We ran r2SCAN on CaScSn in P4/nmm and found that its sunlight absorbed by an opaque piece is 57 %, its daylight through a 10 nm film is 29 %, its width of hyperbolic range is 0.00 eV and its mean interband ε2 from 800 to 2500 nm is 9.3.
When Hg2ReF6 in P-31m is calculated with r2SCAN+rVV10, the formation energy is -1.89 eV/atom.
We ran r2SCAN on YCu2B2C in I4/mmm and found that its plasma frequency is 5.12 eV, its rms Fermi velocity is 7.47 ×10⁵ m/s, its resistivity times mean free path is 14.5 ×10⁻¹⁶ Ω m², its lowest plasma frequency is 4.46 eV, its highest plasma frequency is 5.42 eV and its resistivity times mean free path along best axis is 13.0 ×10⁻¹⁶ Ω m².
We ran r2SCAN+rVV10 on Sr2Eu2Bi2O in I4/mmm and found that its reflectance (450 nm) is 37 %, its reflectance (550 nm) is 32 %, its reflectance (633 nm) is 31 % and its reflectance (650 nm) is 30 %.
We ran r2SCAN on rubidium chlorochromate in P21/c and found that its electron density of states mass is 11 m_e, its effective density of conduction states at 300 K is 8.5e+20 per cm³, its distance to the next conduction band is 0.00 eV, its hole mass is 11 m_e, its hole density of states mass is 17 m_e and its effective density of valence states at 300 K is 1.8e+21 per cm³.
When RhPtIn in P63/mmc is calculated with r2SCAN, the width of hyperbolic range is 0.00 eV and the mean interband ε2 from 800 to 2500 nm is 33.
We ran r2SCAN on ordered CaGa0.25Al0.75 in Pmm2 and found that its colour CIELAB (L*) is 80, its colour CIELAB (a*) is 2, its colour CIELAB (b*) is 3 and its colour CIELAB (C*) is 4.
We ran r2SCAN on TiRhPt4 in C2/m and found that its volume is 14.9 Å³/atom.
When CsRbNaBi in P63mc is calculated with r2SCAN+rVV10, the mean Bader basin volume (Cs) is 45.3 Å³, the mean Bader basin volume (Rb) is 34.3 Å³, the mean Bader basin volume (Na) is 15.1 Å³ and the mean Bader basin volume (Bi) is 80.7 Å³.
When phenakite-type lithium selenate is calculated with r2SCAN shifted to the HSE06 gap, the onset of direct absorption at 1 per μm is 6.73 eV, the calculated onset above band gap is 0.46 eV, the onset of direct absorption at 10 per μm is 7.26 eV, the direct absorption at 589 nm is 0.00 per μm and the efficiency of an ideal solar cell 0.5 μm thick by direct absorption is 0.0 %.
When Tl2ThI4Br2 in C2/m is calculated with r2SCAN shifted to the HSE06 gap+SOC, the onset of direct absorption at 1 per μm is 3.43 eV, the calculated onset above band gap is 0.24 eV, the onset of direct absorption at 10 per μm is 3.81 eV, the direct absorption at 589 nm is 0.00 per μm and the efficiency of an ideal solar cell 0.5 μm thick by direct absorption is 1.5 %.
When NiV5(PO4)6 in P1 is calculated with r2SCAN+U, the field gradient Vzz (Ni) is 0.93 ×10²¹ V/m², the field gradient's asymmetry (Ni) is 0.97, the quadrupole coupling size (Ni) is 3.66 MHz and the highest NQR line (Ni) is 2.10 MHz.